Simulation summary

wurtzite BeO (P63mc), Hf diffusing interstitially, path: the lowest for long-range travel within one plane, charge +2
functional: PBEsol
remark: a rival form or path lies close; not checked against measurements
lowest principal value of the elastic dipole difference, saddle point minus orientation-averaged ground state (positive = expansive): -2.1 eV
ΔP2 (ΔP1 ≤ ΔP2 ≤ ΔP3), principal values of the saddle-point elastic dipole minus the orientation-averaged ground-state dipole, positive = expansive: -1.0 eV
max. principal value of the migration dipole tensor, transition state minus orientational average of the ground state (> 0 for expansion): 18.7 eV

hydroxylated w-ZnO(0001) with a bridging OH coverage of 5.6 nm⁻², surface Zn atom (bonded to 3 O, and to Br of the adsorbate; 1.1 Å below the adsorbate-free surface's top heavy atom; one of 2 alike) beside the adsorbed product of the step O-H* + SnBr4 → O-SnBr3* + HBr, coverage = 0.92/nm2
functional: r2SCAN ΔSCF on r2SCAN+rVV10 geometries
remark: its lab check passed, but had no case like this; the slab has an unscreened polarization field; the product may have lower forms
relaxation contribution to the Zn 2p3/2 chemical shift with respect to the substrate peak: 0.17 eV

the reaction CH3NCCH* → CH3N* + CHC* on Sc/Si-terminated ScSi(010) (axes c < a < b)
functional: rev-vdW-DF2
remark: this method missed its lab check
forward barrier Ea,fwd, referenced to the adsorbed reactant: 1.40 eV

tetragonal GeO2, W-for-Ge substitution (W_Ge)
functional: r2SCAN with HSE06 band edges
remark: spin-orbit coupling matters here, and is left out; less sure for a partly filled d or f shell; the host's gap may be too narrow
(2+/+) defect level above the top of the valence band: 1.62 eV
(2+/+) defect level below the bottom of the conduction band: 2.14 eV

Nb on Mo's site beside C on S's site in free-standing monolayer 2H-MoS2
functional: r2SCAN+rVV10+SOC
remark: such values missed their lab check
(−/2−) defect level above the top of the valence band: 2.24 eV
(−/2−) defect level below the bottom of the conduction band: -0.51 eV
ε(-1/-2) vs. vacuum: -3.88 eV

the reaction SiFN(CH3)2* → SiN(CH3)2* + F* on Co/Si-terminated CoSi2(110)
functional: optB88-vdW//rev-vdW-DF2
remark: not checked against measurements; the surface itself rearranges
reaction energy relative to isolated adsorbed species, without coadsorbate interactions: 0.07 eV

amorphous In-Ga-Zn-O (In:Ga:Zn = 10:1:1), O atom (bonded to 4 In; 2.83 Å from the defect) at an O vacancy holding one H (charge -1; as H on metal; the missing O was bonded to 3 In and 1 Ga; nearest metals In at 1.8 Å, Ga at 1.9 Å, In at 2.4 Å, In at 2.8 Å and In at 3.4 Å)
functional: r2SCAN
remark: not checked against measurements; a learned potential made the glass; it may ionize in a larger cell; metals trap two of the electrons, and in HSE06 such forms are almost never as stable as charge +1; without the cell's charged background, about 0.2 eV higher per unit of positive charge; with the core hole its sign may differ
initial-state contribution to the O 1s binding energy shift from the average over O atoms in the defect-free film: 0.22 eV
initial-state contribution to the O 1s binding energy shift, referenced to the same atom with no defect present: -0.03 eV

metathesis reaction SiHCl3 + In(CH3)3 → SiCl3CH3 + InH(CH3)2 in the gas phase
functional: transition-state theory with Eckart tunneling on ωB97M-V//ωB97X-D3(BJ)
remark: not checked against measurements
log10 k_HPL at 100 °C (k in cm³/molecule/s): -28.9
log10 k_HPL at 200 °C (k in cm³/molecule/s): -26.1
log10 k_HPL at 300 °C (k in cm³/molecule/s): -24.3
log10 k_HPL at 400 °C (k in cm³/molecule/s): -23.0